Computed values

Within DFT-r2SCAN, an O atom (bonded to 1 In, 1 Ga and 1 Zn; 3.41 Å from the defect) at interstitial H (charge -1; as H on metal; nearest metals In at 1.9 Å, Ga at 2.0 Å, Zn at 2.6 Å, Ga at 3.1 Å and Zn at 3.4 Å) in InGaZnO4 (amorphous) (remark: such values missed their lab check; a learned potential made the glass; usually not the lowest form at this charge; the sign means little, as η is near 1) is found to have a NQCC C_Q for ¹⁷O of 3.57 MHz and an EFG asymmetry parameter η of 0.90. the gas-phase dissociative ionization e⁻ + GaMe(iPr) → Ga(iPr)⁺ + CH3 + 2 e⁻ was studied in B2GP-PLYP-D3(BJ)//ωB97X-D3(BJ) (remark: not checked against measurements), where its thermochemical threshold at 0 K equals 8.42 eV. Within ωB97M-V//ωB97X-D3(BJ), the gas-phase dissociation Ga(EtCp)Me2 → GaMe2 + EtCp (remark: not checked against measurements) is found to have an energy required to break the bond at T = 0 K of 2.88 eV. the [Fe(C3H4N2)(OH)(H2O)4]²⁺ complex in water (octahedral, sextet, ligand bound by 1 ring N, protonated at ring N; ligand, in any protonation state: imidazole) was studied in B3LYP-D4/C-PCM with no outer waters, where its highest vibrational wavenumber in the harmonic approximation equals 3820 1/cm. The recoil ejection of SiH from the surface of H-Si(100)(2×1) with one Si-H bond on each dimer atom (kick along the outward normal to the group SiH as a whole, which has 3 Si-Si bonds to the surface and whose Si lies 1.39 Å below the highest atom, 1.18 nm² cell at 0 K) was studied in RPBE on r2SCAN geometries (remark: the same calculation in r2SCAN missed its lab check on differences between elements' cohesive energies), where its frozen-geometry removal energy E_rem of neutral SiH equals 6.42 eV. Within PBE0-D3(BJ)//ωB97X-D3(BJ), the process WOCl(g) + e⁻ → WO(g) + Cl⁺(g) + 2e⁻ (remark: not checked against measurements; a ground state's spin is unsure) is found to have a thermochemical threshold at 0 K of 17.69 eV. the gas-phase reaction LaCl2(NEt2) → LaCl2 + NEt2 was studied in ωB97M-V//PBE0-D3(BJ) (remark: not checked against measurements), where its bond dissociation enthalpy at 298 K equals 372.1 kJ/mol, its reaction Gibbs energy, ΔrG, at T = 298 K and p = 1 bar equals 322 kJ/mol, its reaction Gibbs energy, ΔrG, at T = 500 K and p = 1 bar equals 285 kJ/mol and its reaction Gibbs energy, ΔrG, at T = 700 K and p = 1 bar equals 249 kJ/mol. C on O's site in alpha-quartz SiO2 [P3221] (net spin 1 μB at charge -1 and 0 μB at charge -2) was studied in DFT-r2SCAN, where its ΔQ in the one-dimensional configuration coordinate diagram (-1/-2) equals 8.50 amu^½ Å and its maximum displacement of any atom between the q = -1 and q = -2 geometries equals 1.31 Å. Within DFT-r2SCAN, hexagonal tantalum nitride (TaN) [P-6m2] (WC-type structure, in biaxial tension in (10-10), equal strains in the plane, free along its normal) is found to have an εzz at εxx = εyy = 0.8% of -0.4 %, an εzz at εxx = εyy = 2% of -1.0 %, an εzz at εxx = εyy = 4% of -1.9 %, an εzz at εxx = εyy = 6% of -2.7 %, an εzz at εxx = εyy = 8% of -3.5 % and an εzz at εxx = εyy = 10% of -4.2 %. S atom loss from gaseous SbS2 to form SbS was studied in CCSD(T)//ωB97X-D3(BJ) (remark: not checked against measurements), where its energy required to break the bond at T = 0 K equals 2.36 eV. Within DD-PBE0, a-InGaZnO (In:Ga:Zn = 1:3:6) with one O atom replaced by F (at an O site originally bonded to Ga at 1.82 Å, Ga at 1.83 Å, Zn at 1.98 Å, Fermi level at the conduction band minimum, against ½F2 and ½O2) (remark: a learned potential made the glass; not checked against measurements; one site in one model) is found to have an E_f (q = +1) of 0.51 eV. A Si atom (bonded to 1 H at 1.47 Å, 2 O at 1.62 to 1.75 Å and 1 Si at 2.32 Å; bonded to the added H; 0.2 Å into the Si from the interface) at interstitial H (charge +1; 0.4 Å into the amorphous SiO2 from the interface) in a stack of SiO2 on Si(001) under 1.5% biaxial tension was studied in PBEsol ΔSCF on HSE06 geometries (remark: atoms' shifts narrowly missed their lab check; one small model of the interface; includes a wider rearrangement of the stack; the frozen core made Si's shifts 12% too large in test molecules), where its ΔEB(Si 2p) relative to the same atom in the defect-free system equals 0.47 eV, its Si 2p initial-state shift referenced to the same atom without the defect equals 0.60 eV and its final-state relaxation contribution to the Si 2p BE shift vs. the same atom with no defect equals -0.13 eV. An O atom (bonded to 3 Ga; 3.35 Å from the defect) at interstitial H (charge +1; as a hydroxyl; nearest metals In at 2.5 Å, Ga at 2.5 Å, In at 2.6 Å, Ga at 3.0 Å and Ga at 3.0 Å) in amorphous In-Ga-Zn oxide (In:Ga:Zn = 1:2:1) was studied in DFT-r2SCAN (remark: not checked against measurements; a learned potential made the glass; includes a lasting rearrangement of the glass; without the cell's charged background, about 0.2 eV higher per unit of positive charge; with the core hole its sign may differ), where its initial-state O 1s binding energy relative to the average for oxygen in the defect-free film equals 0.68 eV and its defect-induced initial-state shift in the O 1s binding energy of the same atom equals 0.35 eV. Within HSE06 (relaxed in HSE06), nitrogen incorporated in place of oxygen in an amorphous In-Ga-O network (In-to-Ga ratio of 1 to 2) (at an O site originally bonded to Ga at 1.82 Å, In at 2.10 Å, In at 2.21 Å) (remark: a learned potential made the glass; not checked against measurements, and a related check on crystals missed; one site in one model) is found to have an effective correlation energy U_eff of 0.66 eV. Within PBE0-D3(BJ)//ωB97X-D3(BJ), an intermediate of the gas-phase ligand exchange Rh(cod)Cp + AlCl3 → Rh(cod)Cl + AlCpCl2 (singlet, with both the old and the new bonds; cod: 1,5-cyclooctadiene) (remark: not checked against measurements) is found to have an enthalpy at 298 K with respect to the infinitely separated reactants of -50.2 kJ/mol. Within RPBE//rev-vdW-DF2, the reaction MoO2(NH2)Cl* → MoO2(NH2)* + Cl* on Mo/N-terminated β-Mo2N(001) (remark: the program warned about an electronic state; the top lies below the separated reactants or products) is found to have an activation energy from the adsorbed reactant of 0.43 eV. Within optB88-vdW//rev-vdW-DF2, SiI adsorbed on the Si-terminated C54-TiSi2(111) surface precovered with 17.6 Si atoms/nm² (1.36 nm² cell) (remark: the same calculation in rev-vdW-DF2 missed its lab check on clean surfaces; the surface itself rearranges; the layer rearranges into a lower form than its reference; the layer has a lower arrangement that the search missed; the search may have missed a lower arrangement of the layer) is found to have an E_f [SiH4(g)/HI(g)/H2(g) reference] of -2.06 eV and a change in adsorption energy relative to the clean surface (positive = weaker binding) of -1.08 eV. the process ScBr3(g) + e⁻ → ScBr2(g) + Br⁺(g) + 2e⁻ was studied in r2SCAN-D4//ωB97X-D3(BJ) (remark: not checked against measurements), where its thermochemical threshold at 0 K equals 16.40 eV. Within ωB97X-D3(BJ), gaseous Zr(NMe2)2⁻ (doublet, anion of: bis(dimethylamido)zirconium) is found to have a distance from central Zr to ligand N of 2.086 Å and a θ(N–Zr–N) of 129 degrees. cubic Pt [Fm-3m] was studied in PBEsol + non-self-consistent spin-orbit coupling (remark: not checked against measurements), where its bulk ballistic conductance per unit area along [1-21] at 300 K equals 1.77 ×10¹⁵ S/m². Within DFT-PBEsol, a 6-atom Rh cluster on TiN(111) capped by 1 ML O occupying the N sites of the following layer (lowest form found, unreacted with the surface) (remark: the same calculation in r2SCAN+rVV10 missed its lab check; rests on an intact structure that is metastable against reacting with the surface; the program warned about an electronic state; an idealized termination) is found to have an Eb/n relative to isolated adatoms (positive = attractive) of 1.00 eV, an E_detach (one atom to an isolated adatom) of 1.43 eV, a formation energy per atom relative to the bulk metal of 2.39 eV, an average binding energy per atom of the supported cluster, free-atom reference (positive = bound) of 4.28 eV, an E_frag (4 + 2 atoms, fragments adsorbed) of 3.64 eV and an E_frag (3 + 3 atoms, fragments adsorbed) of 3.62 eV. Within harmonic transition-state theory on optB88-vdW//rev-vdW-DF2, SiHI2(ads) → SiHI(ads) + I(ads) on TiSi(210) (Si termination, b < c < a setting) (remark: the same calculation in rev-vdW-DF2 missed its lab check on barriers; the path may not begin at the reactant's pose) is found to have a lg(k_rev/s⁻¹) at 300 °C, site-normalised, unit coverages of 11.7. Within r2SCAN+rVV10, a freestanding InSe monolayer with one Se atom replaced by CO (remark: the same atoms are lower as another defect; a lower bound, as the guest's own compounds aren't counted; not checked against measurements) is found to have a formation energy of the defect in its neutral state, In-rich, with C from graphite and O from O2 gas of 0.67 eV and a formation energy of the defect in its neutral state, Se-rich, with C from graphite and O from O2 gas of 1.87 eV. (Mg, Hf)-codoped w-AlN with Mg on 16.7% and Hf on 16.7% of cation sites ((0001) film at +2% biaxial strain, one quasi-random Al32Mg8Hf8N48 cell) was studied in r2SCAN+rVV10, where its cell volume per cation equals 23.18 Å3, its ratio of lattice constants c/a equals 1.489, its mean wurtzite internal parameter u equals 0.4007 and its half the trace of the in-plane stress tensor (tensile positive) equals 5.8 GPa. Within rev-vdW-DF2, the reaction Ir(Me-amd)(CO)2(g) → Ir(s) + CH3NC(CH3)NCH2(g) + 2 CO(g) + 1/2 H2(g) (Me-amd: N,N'-dimethylacetamidinate) (remark: this method missed its lab check, putting depositions too far uphill) is found to have a ΔE_rxn (electronic) of 2.55 eV, a ΔG_rxn (200 °C, each gas at 1 bar) of 0.64 eV, a ΔG_rxn (300 °C, each gas at 1 bar) of 0.30 eV and a ΔG_rxn (400 °C, each gas at 1 bar) of -0.04 eV. Within RPBE//rev-vdW-DF2, the surface dissociation step CH3N(CH3)CH2CHN(C)CH3* + * → CH3N(CH2)CH2CHN(C)CH3* + H* on Al/Co-terminated CoAl(110) is found to have an activation energy from the adsorbed reactant of 0.87 eV. Within PBE0-D3(BJ)//ωB97X-D3(BJ), gaseous Mo(C2H4)(CO)⁺ (sextet, cation of: carbonyl(ethylene)molybdenum) (remark: a ground state's spin is unsure) is found to have an E_elec(S = 3/2) − E_elec(S = 5/2) of -0.06 eV. Within rev-vdW-DF2, Al(C2H5)F2/Al3Ti(110) (Al-terminated) (remark: this method missed its lab check on binding energies) is found to have a harmonic ΔG_ads at 200 °C, 10 Pa of -0.55 eV, a harmonic ΔG_ads at 300 °C, 10 Pa of -0.27 eV and a harmonic ΔG_ads at 400 °C, 10 Pa of 0.01 eV. the aqueous cleavage of the Si-Si bond of SiH(OSiH3)2-SiH3 (a cluster model of silicon's native oxide) by F⁻ (3 further explicit waters, etchant at 1 mol/L, associative path) was studied in r2SCAN-D4/SMD//B3LYP-D4 (remark: this method missed its lab check), where its Gibbs free energy of association of the separated reactants into the reactant complex at 25 °C equals 29.8 kJ/mol, its ΔG‡(TS1) vs. separated reactants (Si–F formation, 25 °C) equals 38.2 kJ/mol, its Gibbs energy change from the separated reactants to the first intermediate (adduct) at 25 °C equals 22.3 kJ/mol, its Gibbs free energy of the second intermediate (bond cleaved, new group on the central atom) relative to the separated reactants at 25 °C equals 41.3 kJ/mol, its ΔG‡ for Si-O bond formation via TS3 measured from the separated reactants at 25 °C equals 50.3 kJ/mol and its Gibbs free energy of intermediate 3 (bond cleaved, new group on the central atom) relative to the separated reactants at 25 °C equals 47.2 kJ/mol. hexagonal Zr5GeSb3 [P63/mcm] (r2SCAN structure) was studied in DFT-HSE06, where its ballistic conductance per unit area across the (0001) plane equals 0.371 ×10¹⁵ S/m², its ballistic conductance per unit area across the (10-10) plane equals 0.252 ×10¹⁵ S/m², its ballistic conductance per unit area across the (11-20) plane equals 0.255 ×10¹⁵ S/m² and its ballistic conductance per unit area across the (10-11) plane equals 0.331 ×10¹⁵ S/m². Within ωB97X-D3(BJ), the transition state of the gas-phase reaction CoCp(CO) + Si(OH)(NH2)3 → CoH(OSi(NH2)3)Cp(CO) (triplet path; second reactant: a molecular model of a silanol on nitride; surface modeled: silicon nitride) is found to have an absolute value of the imaginary frequency of 569 1/cm, a cobalt–nitrogen interatomic distance for the additional bond joining the reactants of 2.23 Å, a Mayer bond order (MBO) of the additional Co–N bond linking the reactants of 0.36, a sum of Hirshfeld atomic charges Σq over the fragment from reactant 1 of 0.18 e and a net spin population on the first reactant fragment of 1.98. Within DFT (LDA), wurtzite GaN with Zn on 8.33% of the cation sites and Zr on 8.33% of the cation sites (stress-free, one quasi-random Ga40Zn4Zr4N48 cell) (remark: the same calculation in r2SCAN+rVV10 missed its lab check) is found to have a basal-plane high-frequency permittivity ε∞,11, 3 ∥ c of 6.11 and an εzz^∞ (z ∥ c) of 6.37.